Computed values

Compound	Symmetry	Functional	Remark	net magnetic moment μ [Bohr magnetons per atom]
MgScB	P-3m1, no. 164	DFT (r2SCAN)	-	0.0
Co2GaGe2	P-3m1	revTPSS	-	0.0
CoP3	Im-3	r²SCAN+rVV10	-	0.0
GeSb2Se4	R3m, no. 160	r²SCAN+rVV10	-	0.0
Hg3Mg8CaSe12	P1, no. 1	HSEsol	-	0.0
AlAgSeS	Cc, no. 9	hybrid DFT (HSE06)	-	0.0
Ir2ZrSi	Pnma	DFT (r2SCAN)	-	0.0
Sc5Sb4S	I4/m, no. 87	DFT (r2SCAN)	-	0.0
Zr3HfN	Pmn21, no. 31	DFT (r2SCAN)	-	0.0
Bi4PbIn4	I4/m, no. 87	r²SCAN+rVV10	-	0.0
Zr2Hf2O	P4/mmm, no. 123	DFT (LDA)	-	0.0
In3Ti13	Amm2, no. 38	DFT (r2SCAN)	the magnetic order is undecided	0.1
Cu4Mg9	I4/mmm, no. 139	DFT (r2SCAN)	-	0.0
Hf5N4	I4/m, no. 87	DFT (r2SCAN)	-	0.0
In32PtHg7Se24	P1, no. 1	r²SCAN+rVV10	-	0.0
MnP-type CrP	Pnma	DFT (PBEsol)	-	0.0